With HSE06, we obtain for Ag_Au in AuPt₃Sr₂Ge₄ (P4̄m2) (1 in 4) a DOS within ~0.4 eV of EF of 0.349 states/eV per atom.
With PBEsol, we obtain for HfIrPtNi (Pmmm) a DOS within ~0.4 eV of EF of 0.669 states/eV per atom, a spin polarization near the Fermi level of -0.50 % and a highest spin moment of any atom of 0.013 μB.
With HISS, we obtain for In_Zr (6-fold site) in AlZr₃C₂ MAX phase (1 in 18) a DOS within ~0.4 eV of EF of 0.220 states/eV per atom.
With PBEsol, we obtain for Co_Ir (site 1 of 2) in Ir₂Si (Pnma) (1 in 16) a DOS within ~0.4 eV of EF of 0.517 states/eV per atom.
With r²SCAN+SOC, we obtain for Sr substituting for Ca in Ca2Pd3Bi (R-3m) (6.25% Sr) a DOS within ~0.4 eV of EF of 0.440 states/eV per atom.
Calculations on BaIrO2 (Cmcm) with HSE06 yield a DOS within ~0.4 eV of EF of 0.273 states/eV per atom.
Calculations on neutral Ti_Pd (site 3 of 3) in Pd₃Ti₂Te₈Se₂ (P3m1) (45-atom cell) with r²SCAN+D3(BJ) yield a DOS within ~0.4 eV of EF of 0.527 states/eV per atom.
Calculations on Si_C (site 1 of 2) in Hf₈C₄N (R3̄m) (1 in 8) with r²SCAN+D3(BJ)-ATM yield a DOS within ~0.4 eV of EF of 0.354 states/eV per atom.
Calculations on Pt₈Mn (I4/mmm) with BEEF-vdW yield a DOS within ~0.4 eV of EF of 1.120 states/eV per atom, a spin polarization near the Fermi level of 21.32 % and a highest spin moment of any atom of 3.699 μB.
Calculations on ordered ScP₀.₅As₀.₅ (P4/mmm) with r²SCAN yield a DOS within ~0.4 eV of EF of 0.107 states/eV per atom.
With r²SCAN, we obtain for Ag_Pd (5-fold site) in Sn₇Pd₄Sr₃ (P1̄) (1 in 8) a DOS within ~0.4 eV of EF of 0.423 states/eV per atom.
With PBEsol, we obtain for a neutral Ba vacancy (next to 2 Cu, 2 Ge and 8 Si) in Ba2CuGeSi2 (Fmmm) (24-atom cell) a DOS within ~0.4 eV of EF of 0.426 states/eV per atom.
Calculations on Pb_Sn (next to 3 Ge and 1 Si) in SnGe₄Si (Pm) (1 in 4) with HSE06 yield a DOS within ~0.4 eV of EF of 0.028 states/eV per atom.
With BEEF-vdW, we obtain for neutral V_Au in Ga₂ZnAuSr (I4̄m2) (25-atom cell) a DOS within ~0.4 eV of EF of 0.458 states/eV per atom.
With PBEsol, we obtain for Cd_Sn in SnAl₅Ba₅ (P6̄m2) (1 in 4) a DOS within ~0.4 eV of EF of 0.535 states/eV per atom.
With r²SCAN+rVV10, we obtain for a neutral Co-on-Hf antisite in HfFeCo4 (F-43m) (24-atom cell) a DOS within ~0.4 eV of EF of 0.900 states/eV per atom, a spin polarization near the Fermi level of -60.22 %, a net spin magnetic moment per cell of 38.66 μB and a highest spin moment of any atom of 3.154 μB.
With r²SCAN, we obtain for neutral V_Te in Bi₂AuTe (R3̄m) (28-atom cell) a DOS within ~0.4 eV of EF of 0.384 states/eV per atom.
With HSE12s, we obtain for Mn_Fe in WNi₂Fe (P4/mmm) (25% Mn) a DOS within ~0.4 eV of EF of 0.508 states/eV per atom.
Calculations on Ge_Al (next to 1 N) in Al₂In₃N₄As (Cm) (1 in 6) with HSE06 yield a DOS within ~0.4 eV of EF of 0.056 states/eV per atom.
Calculations on neutral Vac_Hf (site 1 of 2) in TaHfVC₃ (P3m1) (48-atom cell) with WC+SOC yield a DOS within ~0.4 eV of EF of 0.306 states/eV per atom.
Calculations on a neutral V vacancy (site 2 of 5) in V12MnAl3 (Pmmm) (32-atom cell) with SG4 yield a DOS within ~0.4 eV of EF of 1.111 states/eV per atom.
Calculations on Sr3Zn2Sn2 (C2/m) with r²SCAN yield a DOS within ~0.4 eV of EF of 0.435 states/eV per atom.
With HSE06, we obtain for Ru₅CoTiTa (Pm) a DOS within ~0.4 eV of EF of 0.761 states/eV per atom.
Calculations on neutral Pt_Zn (site 2 of 2) in Zn₃Pt₁₂Nb (P4/mmm) (32-atom cell) with r²SCAN-L yield a DOS within ~0.4 eV of EF of 0.774 states/eV per atom.
With HSE06, we obtain for Pb_Sn in SnAg₄La (F4̄3m) (25% Pb) a DOS within ~0.4 eV of EF of 0.385 states/eV per atom.
Calculations on rock-salt TiN (Fm3̄m) with LDA yield a DOS within ~0.4 eV of EF of 0.388 states/eV per atom.
With r²SCAN+SOC, we obtain for Pb_V (6-fold site) in V₃B₂ (P4/mbm) (1 in 18) a DOS within ~0.4 eV of EF of 0.403 states/eV per atom.
Calculations on neutral V_In in In₃CuPd₂La₃ (P31m) (27-atom cell) with r²SCAN yield a DOS within ~0.4 eV of EF of 0.573 states/eV per atom.
With r²SCAN, we obtain for a neutral Zr interstitial in Zr2Sn (I4/mmm) (27-atom cell) (remark: doubtful: the average over energy may be far from the value at the Fermi level itself, and can even change the other way) a DOS within ~0.4 eV of EF of 0.685 states/eV per atom.
Calculations on Fe₄ScSi₂ (P4₂/mnm) with r²SCAN yield a DOS within ~0.4 eV of EF of 0.745 states/eV per atom, a spin polarization near the Fermi level of -14.69 % and a highest spin moment of any atom of 1.926 μB.
With BLYP, we obtain for neutral Al_La in Al₃Zn₄CuLa₂ (P4̄m2) (30-atom cell) a DOS within ~0.4 eV of EF of 0.450 states/eV per atom.
Calculations on Sn₃ZnZr₅ (P6₃/mcm) with HSE06 yield a DOS within ~0.4 eV of EF of 0.580 states/eV per atom.